DFT results

## orthorhombic lead tin sulfide (Pb2SnS3) (space group Pmmn, orthorhombic)
DFT-PBEsol results
cell volume per atom: 25.1 Å³/atom

## MgNi4Ga3 (space group R-3m), at 8 GPa
DFT-PBEsol results
N(E) within ~0.2 eV of EF: 0.427 states/eV per atom

## hexagonal Ti3Cu4SiGe (space group P-6, hexagonal)
PET-OMAD-S (machine-learned potential) results
cell volume per atom: 13.5 Å³/atom

## Mg2Cu2BiSb (space group P-4m2)
DFT-HSE06 results
remark: without LO-TO splitting
top zone-centre optical mode: 218 cm-1

## Tl2AsGeH (space group P21/m)
r²SCAN+rVV10 results
N(E) within ~0.2 eV of EF: 0.183 states/eV per atom

## monoclinic niobium vanadium boride (Nb2V2B3) (space group C2/m, monoclinic), constrained to the Nb2V2C3 lattice
DFT-HSE06 results
N(E) within ~0.2 eV of EF: 0.275 states/eV per atom

## orthorhombic titanium aluminum oxide (TiAlO3) (space group Pnma, orthorhombic), +4.5% (001) biaxial strain
BEEF-vdW results
optical reflectance for 589 nm light: 13.04 %
n(589 nm): 1.994
extinction coefficient k at 589 nm: 0.456
n(193 nm): 2.307
extinction coefficient k at 193 nm: 1.639

## tetragonal intermetallic FeIrPt6 (space group I4/mmm, tetragonal), (001)-plane biaxial strain: +2%, cell clamped out of plane
DFT-r2SCAN results
net magnetization: 0.63 μB per atom

## tetragonal intermetallic Zr8W (space group I4/mmm, tetragonal), +0.5% (001) biaxial strain
DFT-r2SCAN results
lattice parameter a: 10.89 angstrom
lattice parameter c: 3.383 angstrom
mass per unit volume: 7.562 g cm⁻³
mean nearest-neighbor separation: 2.971 angstrom
shortest center-to-vertex distance in the Zr coordination polyhedron: 2.886 angstrom
maximum distance from Zr to its first-shell neighbors: 3.795 angstrom

## Sn2H2Cl4 (space group P21/c), +1% biaxial strain in the (001) plane
r²SCAN+rVV10 results
cell volume per atom: 24.8 Å³/atom

## MnNiSeS3 (space group Cm)
TASK results
N(E) within ~0.2 eV of EF: 0.351 states/eV per atom
spin polarization around the Fermi energy: 9.35 %
highest spin moment of any atom: 3.418 μB

## hexagonal intermetallic Ni8AgAl3 (space group P-6m2, hexagonal)
PET-OMat-S (machine-learned potential) results
Voigt–Reuss–Hill shear modulus: 41.51 GPa
polycrystalline Young's modulus (Hill): 114.8 GPa
C11: 262.5 GPa
C12: 163.9 GPa
C13: 72.53 GPa
C33: 331.7 GPa

## rhombohedral lead zinc sulfide (PbZn3S4) (space group R3m, rhombohedral)
DFT-r2SCAN results
formation enthalpy: -0.80 eV/atom

## C2HCl5 (space group Pnma), at 1.5 GPa
r²SCAN+rVV10+SOC results
cell volume per atom: 18.8 Å³/atom

## tetragonal AgCdHgBSe4 (space group I-4, tetragonal)
DFT-HSE06 results
theoretical energy band gap: 0.97 eV

## cubic intermetallic MoGa (space group Pm-3m, cubic)
rSCAN results
remark: doubtful: it includes the strain energy of another functional's geometry
formation enthalpy: 0.18 eV/atom

## tetragonal Ga2B3N3P2 (space group I-4m2, tetragonal)
DFT-PBEsol results
remark: doubtful: it relaxed to a cell whose proportions differ from the given one's by over 8%
formation enthalpy: -0.24 eV/atom

## TaSn2PtS8 (space group P2/m), +0.5% biaxial strain in the (001) plane
rev-vdW-DF2 results
cell volume per atom: 21.4 Å³/atom

## inverse perovskite Ti3InN
DFT-HSE06 results
formation enthalpy: -0.91 eV/atom

## monoclinic intermetallic Ti2W5 (space group C2/m, monoclinic), under uniaxial strain of +0.8% in the [010] direction
DFT-r2SCAN results
maximum distance from Ti to its first-shell neighbors: 3.199 angstrom
mean transverse strain ε_trans: -0.245 %

## triclinic ordered Sr0.5Ca0.5Sn0.5Ge0.5Se2 (space group P-1, triclinic)
r²SCAN+rVV10 results
formation enthalpy: -1.26 eV/atom

## cubic Cs3SO4F (space group P-43m, cubic)
DFT-PBEsol results
formation enthalpy: -2.12 eV/atom

## tetragonal intermetallic Fe7Sn (space group I4/mmm, tetragonal)
DFT-PBEsol results
N(E) within ~0.2 eV of EF: 0.874 states/eV per atom
spin polarization around the Fermi energy: -6.64 %
Voigt–Reuss–Hill shear modulus: 78.50 GPa
polycrystalline Young's modulus (Hill): 205.5 GPa
C11: 316.6 GPa
C12: 71.20 GPa

## tetragonal tungsten ruthenium cobalt silicide (WRu3CoSi5) (space group P4mm, tetragonal)
DFT (LDA) results
N(E) within ~0.2 eV of EF: 0.478 states/eV per atom